First-principles data

When In$_{2}$Mo$_{3}$O$_{12}$ [Pbcn, #60] is calculated with r²SCAN, the total magnetic moment per atom is 0.00 μB per atom.
When Hg2Sc6N3S2 [P-3m1] is calculated with r²SCAN, the total magnetic moment per atom is 0.00 μB per atom.
When Na$_{2}$Sn(OH)$_{6}$ [R$\bar{3}$, #148] is calculated with r²SCAN+rVV10, the total magnetic moment per atom is 0.00 μB per atom.
When PbLaBi4OSe8 [Cm] is calculated with r²SCAN+rVV10, the total magnetic moment per atom is 0.00 μB per atom.
When ScTaSi2O8 [I-4m2] is calculated with r²SCAN0, the total magnetic moment per atom is 0.00 μB per atom.
When NiPd$_{3}$Be$_{4}$ [P4/mmm, #123] is calculated with r²SCAN, the total magnetic moment per atom is 0.00 μB per atom.
When Li$_{2}$PaBr$_{6}$ [Pnnm, #58] is calculated with r²SCAN+rVV10 (remark: the magnetic order is undecided), the total magnetic moment per atom is 0.11 μB per atom.
We ran r²SCAN on LiW3O9F [Cc] and found that its total magnetic moment per atom is 0.00 μB per atom.
When ScZrCoAl3 [P-3m1] is calculated with r²SCAN, the total magnetic moment per atom is 0.12 μB per atom.
We ran GGA-PBEsol on Co$_{16}$Al$_{14}$SiB [Cm, #8] and found that its total magnetic moment per atom is 0.00 μB per atom.
When ZnAlP3 [Pnn2] is calculated with r²SCAN, the total magnetic moment per atom is 0.00 μB per atom.
When Y$_{2}$O$_{2}$(SO$_{4}$) [C2/c, #15] is calculated with r²SCAN+rVV10, the total magnetic moment per atom is 0.00 μB per atom.
When NaSr3SiS3 [Pban] is calculated with r²SCAN, the total magnetic moment per atom is 0.00 μB per atom.
We ran r²SCAN+rVV10 on Sr$_{5}$Ir$_{4}$As$_{4}$Br$_{2}$F$_{4}$ [I4/mmm, #139] and found that its total magnetic moment per atom is 0.00 μB per atom.
We ran r²SCAN on MgSnF$_{4}$ [Pnna, #52] and found that its total magnetic moment per atom is 0.00 μB per atom.
When Na$_{2}$Si$_{5}$O$_{11}$ [Cmc2$_{1}$, #36] is calculated with r²SCAN, the total magnetic moment per atom is 0.00 μB per atom.